DFT results

[G0W0@r²SCAN] NaSbBr6 (R-3): calculated electronic energy gap Eg in the G0W0 approximation = 2.79 eV